Computed values

Calculations on YAgCuIn (F-43m) with DFT-PBEsol (remark: without LO-TO splitting) yield a top zone-centre optical mode of 176 cm^-1. With DFT-PBEsol, we obtain for MgHgZn₂SeS₃ (Cm, no. 8) a V/N of 22.3 Å^3/atom. With DFT-PBEsol, we obtain for the CuGaSTe(010) surface (Cc, no. 9) (slab thickness = 4.0 Å) a γ_surf of 0.35 J/m². With hybrid DFT (HSE06), we obtain for the (0001) surface of Au2Bi3 (P63/mmc) (13.3 Å film) (remark: doubtful: it includes the strain energy of another functional's geometry) a γ_surf of 0.51 J/m². Calculations on V_{Li} (q = 0) in Li₃TaO₄ (I-43m, no. 217) (supercell size: 32 atoms) with DFT (r2SCAN) yield an average outward breathing displacement of the defect's nearest neighbours of 0.073 angstrom and a maximum displacement of a host atom from its unrelaxed position of 0.132 angstrom. With DFT-PBEsol, we obtain for the CsNaMgO₂(110) surface (C2/c, no. 15) (slab thickness = 10.0 Å) an ionization potential of 2.42 eV. Calculations on N substituting for O (next to 1 Ge, 1 Hf and 1 Sn) in HfSnGe2O8 (C2/m) (1 in 24) with DFT (r2SCAN) yield a total spin moment m_s of the cell of 1 Bohr magnetons and a largest atomic spin magnetic moment of 0.676 Bohr magnetons. With mBEEF, we obtain for V_{In} (q = 0) in In₂Se₅ (I4/m, no. 87) (supercell size: 28 atoms) a total spin moment m_s of the cell of 3.003 Bohr magnetons and a largest atomic spin magnetic moment of 0.220 Bohr magnetons. Calculations on Hf_{Nb} in Ti₃Ta₄NbC₄ (P3m1, no. 156) (on 1 of 4 sublattice sites) with hybrid DFT (HSE06) yield a DOS near E_F (about ±0.4 eV) of 0.466 states/eV per atom. With r²SCAN+rVV10, we obtain for Ru₄NiAl₃Ge₂ (C2/m, no. 12) (remark: doubtful: it includes the strain energy of another functional's geometry) a heat of formation of -0.57 eV atom⁻¹. With MGGAC, we obtain for Ni_{Co} in Ta₃Co (Pm-3n, no. 223) (on 1 of 8 sublattice sites) a DOS near E_F (about ±0.4 eV) of 0.710 states/eV per atom. Calculations on Oᵢ (q = 0) in Hf₂Se₃Te (P2/m, no. 10) (24-atom supercell, referenced to the pure elements) with r²SCAN+D3(BJ) (remark: doubtful) yield a formation enthalpy of -2.13 eV. Calculations on Sn_{Se} (site 2 of 2) in 4Hb-TaSe₂ (P6₃/mmc, no. 194) (on 1 of 24 sublattice sites) with SevenNet-0 (machine-learned potential) (remark: doubtful: it includes the strain energy of another functional's geometry) yield a substitutional energy of 1.85 eV. With r²SCAN+D3(BJ), we obtain for Sn_{Hf} (q = 0) in HfSnS₂Te₂ (P3m1, no. 156) (24-atom supercell, referenced to the pure elements) a formation enthalpy of 3.55 eV. With hybrid DFT (HSE06), we obtain for ZnHg₂Te₃ (Cmc2₁, no. 36) (remark: doubtful: it includes the strain energy of another functional's geometry) a heat of formation of -0.38 eV atom⁻¹. With hybrid DFT (HSE06), we obtain for the ZnAlPS(11-20) surface (R3m, no. 160) (slab thickness = 5.7 Å) an ionization potential of 6.14 eV.